[DFT (r2SCAN)] Sc3NiIr2 (space group P-3m1): formation enthalpy = -0.92 eV atom⁻¹
[DFT (r2SCAN)] tantalum carbide Ta3C2 (space group P-3m1, #164): formation enthalpy = -0.69 eV atom⁻¹
[DFT (r2SCAN)] Fr3GeF7 (space group P4/mbm, #127): formation enthalpy = -2.94 eV atom⁻¹
[DFT (r2SCAN)] Ca2Cu3 intermetallic (space group Immm, #71): formation enthalpy = -0.10 eV atom⁻¹
[r2SCAN+rVV10] C17H18O3 (space group Cc, #9): formation enthalpy = -0.16 eV atom⁻¹
[DFT (r2SCAN)] SrO2 (space group Pnma): formation enthalpy = -2.08 eV atom⁻¹; vs measured: SrO2 (I4/mmm): formation enthalpy = -641.42 kJ/mol (298 K)
[DFT (r2SCAN)] cesium protactinium osmium oxide CsPaOsO6 (space group Imma, #74): formation enthalpy = -2.34 eV atom⁻¹
[DFT (r2SCAN)] Li2CuBrCl2 (space group Cmc2_1, #36): formation enthalpy = -1.47 eV atom⁻¹
[DFT (r2SCAN)] ZrCoGa intermetallic (space group P-62m, #189): formation enthalpy = -0.53 eV atom⁻¹
[r2SCAN+rVV10] UHfSe4 (space group C2/m): formation enthalpy = -1.47 eV atom⁻¹
[DFT (r2SCAN)] Nd2ONBr (space group P3m1, #156): formation enthalpy = -2.55 eV atom⁻¹
[r2SCAN+U] V4O5F7 (space group P1): formation enthalpy = -2.77 eV atom⁻¹